DFT results

nitrogen substituting for oxygen together with added hydrogen near the amorphous Al<sub>2</sub>O<sub>3</sub>/amorphous In<sub>3</sub>GaZn<sub>2</sub>O<sub>8</sub> interface (a-In<sub>3</sub>GaZn<sub>2</sub>O<sub>8</sub> side of interface 1, d = 0.1 Å) was studied in DFT-r2SCAN (remark: one site in one model; includes a wider rearrangement of the stack; an unsure charge correction; its depth differs with its charge; the passivant doesn't stay bonded at the defect; not checked against measurements), where its binding energy (positive if bound) relative to interstitial H 5.3 Å into the amorphous In3GaZn2O8 (Fermi level at mid-gap of amorphous In3GaZn2O8) equals -0.81 eV.